tetragonal ordered Cd0.2Zn0.8S [I-4m2] was studied in PBEsol (remark: doubtful: it includes the strain energy of another functional's geometry), where its ΔH_f equals -0.8 eV/atom.